First-principles data

With B3LYP-D4/C-PCM, we obtain for the first intermediate in the aqueous oxidation of the Ge-Si bond of GeH(SiH3)(OH)-SiH3 (a cluster model of SiGe) by H2O2 with F⁻ (3 further explicit waters, etchant at 1 mol/L, its parts already together, multistep oxidation; at this point: with the bond whole) an internuclear distance of the scissile Ge–Si bond to the leaving group of 2.419 angstrom.
With B3LYP-D4/C-PCM, we obtain for the first transition state for oxidising the Ge-Si bond of the cluster Ge(SiH3)2(OH)-SiH3 (modelling SiGe) with ClO⁻ in water (3 further explicit waters, etchant at 1 mol/L, multistep oxidation; at this point: Si-O forms) an internuclear distance of the scissile Ge–Si bond to the leaving group of 2.403 angstrom and a modulus of the imaginary frequency ω_i of 76 cm⁻¹.
Calculations on the SiGe cluster model GeH3-SiH3 in the intermediate state of its Ge–Si bond-breaking reaction with NH2O⁻ in water (3 further explicit waters, etchant at 1 mol/L, direct path with no adduct; at this point: with the bond broken and a new group on the center) with B3LYP-D4/C-PCM yield an internuclear distance of the scissile Ge–Si bond to the leaving group of 6.113 angstrom, a new Ge–O bond length of 1.849 angstrom and an entering group–reaction centre–leaving group bond angle of 20 degrees.
Calculations on the first-formed intermediate in the aqueous reaction of NH2O⁻ with the SiGe model cluster Ge(OH)3-SiH3 that breaks the germanium–silicon bond (3 further explicit waters, etchant at 1 mol/L, associative path; at this point: adduct) with B3LYP-D4/C-PCM yield an internuclear distance of the scissile Ge–Si bond to the leaving group of 2.392 angstrom.